Relaxed structures from a DFT study of these cases:
- H2 adsorbed on a full inhibitor layer of 1-hexyne (bound by BuCCH → C6H9* + ½ H2; 5.4 per nm²) on bare W(110)
- the reaction C6H9* + H2 → BuCCH + H* at a full inhibitor layer of 1-hexyne (bound by BuCCH → C6H9* + ½ H2; 5.4 per nm²) on bare W(110)

They can include metastable forms and reference structures, such as a clean host or a free molecule. Learned potentials proposed many of the starting structures, and made any amorphous part.

A slab (C42H64W84), relaxed in r2SCAN+rVV10 with the first 42 atoms held:
190
Lattice="12.9382 0 0 -5.9863 11.47 0 0 0 30" pbc="T T F"
W 3.862 0.273 6
W 11.586 0.819 6
W 6.373 1.366 6
W 1.159 1.912 6
W 8.883 2.458 6
W 3.669 3.004 6
W -1.545 3.55 6
W 6.18 4.096 6
W 0.966 4.643 6
W 8.69 5.189 6
W 3.476 5.735 6
W -1.738 6.281 6
W 5.986 6.827 6
W 0.772 7.374 6
W 8.497 7.92 6
W 3.283 8.466 6
W -1.931 9.012 6
W 5.793 9.558 6
W 0.579 10.104 6
W -4.635 10.651 6
W 3.09 11.197 6
W 0 0 8.235
W 7.724 0.546 8.235
W 2.51 1.092 8.235
W 10.235 1.639 8.235
W 5.021 2.185 8.235
W -0.193 2.731 8.235
W 7.531 3.277 8.235
W 2.317 3.823 8.235
W 10.042 4.37 8.235
W 4.828 4.916 8.235
W -0.386 5.462 8.235
W 7.338 6.008 8.235
W 2.124 6.554 8.235
W -3.09 7.1 8.235
W 4.635 7.647 8.235
W -0.579 8.193 8.235
W 7.145 8.739 8.235
W 1.931 9.285 8.235
W -3.283 9.832 8.235
W 4.442 10.378 8.235
W -0.772 10.924 8.235
W 1.138 1.915 10.45
W 6.169 4.103 10.446
W 0.975 4.634 10.445
W 6.009 6.819 10.432
W 3.306 8.458 10.438
W 5.786 9.567 10.446
W 3.851 0.271 10.458
W 11.582 0.816 10.455
W 6.359 1.353 10.501
W 8.876 2.457 10.486
W 3.653 2.985 10.489
W -1.562 3.559 10.455
W 8.702 5.197 10.523
W 3.485 5.739 10.462
W -1.73 6.282 10.478
W 0.787 7.37 10.498
W 8.493 7.933 10.473
W -1.933 9.012 10.546
W 0.582 10.096 10.453
W -4.629 10.663 10.518
W 3.081 11.182 10.491
W 5.013 2.218 12.648
W -0.177 2.742 12.594
W 4.808 4.884 12.626
W 4.642 7.616 12.577
W 7.132 8.732 12.646
W 7.706 0.502 12.746
W 2.509 1.112 12.733
W 10.216 1.601 12.673
W 7.508 3.248 12.691
W 2.297 3.873 12.664
W -0.371 5.463 12.661
W 7.252 5.954 12.669
W 2.148 6.542 12.655
W 1.94 9.265 12.694
W 4.501 10.386 12.682
W -0.768 10.947 12.731
W 6.912 11.46 12.698
W 10.046 4.281 12.76
W -3.093 7.078 12.811
W -0.575 8.138 12.756
W -3.35 9.801 12.782
H 4.019 3.667 13.794
C 0.699 1.342 13.98
C 8.511 1.85 13.984
C -2.05 5.583 13.996
C 7.995 7.258 13.974
C 3.752 9.026 13.962
C 0.212 9.453 14.003
C -2.531 11.124 14.026
C 4.179 0.836 14.238
C 1.4 2.537 14.222
C 3.081 7.813 14.217
C 9.217 3.018 14.323
C -1.364 6.766 14.308
C -4.259 8.445 14.306
C 0.978 10.585 14.312
H 4.691 5.863 15.188
C 4.572 1.383 15.605
C 1.653 3.075 15.621
H 2.329 3.939 15.588
H 2.263 6.372 15.616
C 3.028 7.161 15.599
H -5.142 10.807 15.637
H 5.662 1.458 15.65
H 4.216 2.413 15.707
H -0.167 4.206 15.688
H 6.66 9.481 15.69
C 1.465 10.868 15.731
H 2.561 10.861 15.674
C 9.408 3.455 15.768
C -1.134 7.198 15.753
H -1.279 8.278 15.816
C -4.217 8.867 15.776
H 10.479 3.592 15.936
H 8.963 4.451 15.869
H 7.197 0.416 16.023
C 4.383 6.568 15.977
H -0.074 7.032 15.98
H 5.142 7.361 15.962
H -3.249 9.309 16.021
C 7.604 9.844 16.121
H 2.152 2.297 16.203
C 0.359 3.48 16.32
H 2.738 7.908 16.343
H -0.292 2.599 16.384
H 8.594 7.967 16.388
H 1.057 8.866 16.394
H -3.039 6.488 16.464
H -1.698 10.954 16.563
H 7.759 2.419 16.692
C 4.063 0.536 16.766
H 2.968 0.592 16.82
H 9.281 1.537 16.755
C 8.84 2.538 16.84
H 6.004 4.472 16.761
C -1.997 6.501 16.795
C 1.021 9.878 16.801
H -1.705 5.452 16.889
H -0.025 10.043 17.077
H 3.633 5.072 17.33
C 4.415 5.841 17.314
H 12.429 0.502 17.445
H 6.571 5.944 17.543
H 5.333 10.609 17.5
H 1.143 5.011 17.619
C 5.776 5.193 17.553
C 7.421 10.045 17.619
C 0.59 4.067 17.711
H 2.942 9.808 17.752
C 6.268 10.999 17.912
H 5.766 0.813 18.036
H -2.149 8.257 18.017
C 1.896 9.966 18.044
C 4.68 0.956 18.092
H -0.379 4.327 18.149
H 4.178 6.538 18.126
C -1.888 7.198 18.145
H 7.236 9.077 18.101
H -4.588 10.431 18.055
H 4.528 2.032 18.242
C 9.101 3.111 18.227
H 2.355 2.948 18.337
H 8.663 4.114 18.28
H 10.183 3.245 18.357
H 5.817 4.67 18.512
H -0.842 7.184 18.472
H 1.85 10.981 18.451
H 0.824 2.161 18.723
C 1.328 3.13 18.662
H 1.563 7.937 18.731
H 9.115 6.599 18.913
H 6.126 11.155 18.984
C 1.507 8.96 19.117
H -1.743 10.575 19.13
H 7.479 2.095 19.245
C -2.773 6.583 19.218
C 4.115 0.182 19.274
H 3.046 0.373 19.39
H 9.036 1.272 19.375
C 8.555 2.253 19.359
H -2.503 5.541 19.404
H 0.481 9.125 19.458
H 1.375 3.547 19.67
H 2.164 9.024 19.987
H 4.608 0.455 20.208
H -2.692 7.124 20.163
H 8.72 2.721 20.332
